Simulation summary

Crystal	Space group	Theory	Remark	Result
C12H20Ca2CuN6O22	P-1	r²SCAN+rVV10	-	volume magnetization μ_0M 0.020 T
V2WMoC3	#8	r2SCAN	-	elastic constant C44 151 GPa; elastic constant C55 183 GPa; elastic constant C66 174 GPa; elastic constant C15 23.0 GPa; elastic constant C25 0.6 GPa; elastic constant C35 71.9 GPa
EuRuOsP2	#119	r2SCAN	-	ρλ along the worst axis 19.1 ×10⁻¹⁶ Ω m²; transport spin polarization -15 %
BaIrZnIn2	#123	r2SCAN	metallic, and in good metals electrons carry most of the heat	Pugh's ductility index (B/G) 2.14; longitudinal speed of sound 3.85 km s⁻¹; transverse sound velocity 2.06 km s⁻¹; Debye velocity 2.31 km s⁻¹; T_D 230 K; minimum phonon thermal conductivity 0.50 W/mK
Sc2Fe3Sn	#194	r2SCAN	-	volume-normalized absorption cross section of a small nanosphere in water (400–700 nm) 16 μm²/μm³; volume-normalized absorption cross section of a small nanosphere in water (700–1350 nm) 3.9 μm²/μm³
Y2Pt4In3Ge	#115	r2SCAN	-	nearest-neighbour Pt–In distance 2.61 angstrom; nearest-neighbour Pt–Ge distance 2.70 angstrom; nearest-neighbour Y–Pt distance 3.11 angstrom
Ba5Pt2	C2/c	r2SCAN	-	mean atomic volume 41.2 Å^3/atom
MgScInSe3	#63	r²SCAN+rVV10	-	nearest-neighbour Mg–Se distance 2.49 angstrom; nearest-neighbour Sc–Se distance 2.74 angstrom; nearest-neighbour In–Se distance 3.10 angstrom
HfPN3	#15	r2SCAN	-	pressure coefficient of the band gap dE_g/dP -8.3 meV/GPa; computed band gap volume deformation potential 1.73 eV; bulk modulus B 208 GPa
CsBaNpO4	I4mm	r2SCAN	-	volume magnetization μ_0M 0.17 T
La4IrPSe2	P2/m	r²SCAN+rVV10	-	number of electrons in occupied 5d states per La atom 2.0; occupied La 5d band centre relative to E_F -3.01 eV; number of electrons in occupied 4f states per La atom 0.2; occupied La 4f band centre relative to E_F -2.47 eV; number of electrons in occupied 5d states per Ir atom 8.0; occupied Ir 5d band centre relative to E_F -2.72 eV
La6Mg23S	Fm-3m	r2SCAN	-	real part of the relative permittivity at 633 nm -16; Im(ε) at 633 nm 19
Ag2Zn5Ga5	#12	r2SCAN	-	spectral width of the hyperbolic regime 0.00 eV; absorptive part ε_2 of the interband dielectric function averaged from 800 to 2500 nm 79
T′-Nd2CuO4	I4/mmm	r²SCAN+U	-	number of electrons in occupied 5d states per Nd atom 1.3; Nd 5d-band center vs. VBM (occupied states) -2.24 eV; number of electrons in occupied 3d states per Cu atom 9.3; Cu 3d-band center vs. VBM (occupied states) -3.86 eV; number of electrons in occupied 2p states per O atom 4.9; O 2p-band center vs. VBM (occupied states) -1.76 eV
NbS2F2	P-1	r²SCAN+rVV10	-	m_h* (3° from c) 3.2 m_0; m_h* (8° from b*) 12 m_0; effective mass of holes at 21° to the a-axis 33 m_0
Re2Al	#139	r2SCAN	-	mean Bader atomic volume of rhenium 18.9 Å^3; mean Bader atomic volume of aluminum 4.9 Å^3
Zr3CoGe3	#12	r2SCAN	-	magnetization M 0.00 μ_B/atom
Ba3Sr2Al5Sn	#187	r2SCAN	-	spectral position of the reflectivity minimum 480 nm; dip reflectivity R_dip 45 %
TbCoGa5	#123	r2SCAN	-	real part of the relative permittivity at 633 nm 8.2; Im(ε) at 633 nm 23
AgReF6	#148	r2SCAN	-	effective density of states in the valence band at room temperature 1e+20 per cm³; energy separation to the next valence band of the same spin 0.14 eV; splitting between the highest spin-up and highest spin-down valence states 0.96 eV
Sc2AgAl3	#187	r2SCAN	-	ω_p 4.19 eV; Fermi velocity v_F (rms) 4.61 ×10⁵ m/s; product of resistivity and mean free path 13.9 ×10⁻¹⁶ Ω m²; ħω_p,min 3.99 eV; maximum plasma frequency 4.56 eV; ρλ product along the best axis 12.0 ×10⁻¹⁶ Ω m²
Ba3AgTe2O9	#164	r2SCAN	-	ω_p 2.63 eV; Fermi velocity v_F (rms) 8.29 ×10⁵ m/s; product of resistivity and mean free path 59.2 ×10⁻¹⁶ Ω m²; ħω_p,min 1.60 eV; maximum plasma frequency 3.01 eV; ρλ product along the best axis 44.9 ×10⁻¹⁶ Ω m²
Na2TiCl6	#148	HSE06	-	computed direct band gap 3.47 eV; computed band-gap energy (incl. SOC) 3.45 eV
C6H2PO2F5	#4	r²SCAN+rVV10	-	number of electrons in occupied 2p states per C atom 2.4; C 2p-band center vs. VBM (occupied states) -5.65 eV; number of electrons in occupied 1s states per H atom 0.7; H 1s-band center vs. VBM (occupied states) -5.82 eV; number of electrons in occupied 3p states per P atom 1.8; P 3p-band center vs. VBM (occupied states) -5.79 eV